Calculated properties

## InCrVCl6 (space group P312)
r2SCAN+U+rVV10 shifted to the HSE06 gap results
theoretical absorption edge offset above Eg: 0.23 eV
direct-transition absorption onset at α = 10 × 10⁴ cm⁻¹: 1.79 eV
direct contribution to the absorption coefficient at 589 nm: 11 per μm
ideal PCE at 0.5 μm absorber thickness (direct transitions only): 20.4 %

## Cu₂MgO₈V₂ (space group #12)
r2SCAN+U results
Mg quadrupolar coupling magnitude: 3.97 MHz
highest ν_NQR(Mg): 1.11 MHz
V-site Vzz: -1.52 ×10²¹ V/m²
η of the EFG at V: 0.55
V quadrupolar coupling magnitude: 1.91 MHz
highest ν_NQR(V): 0.397 MHz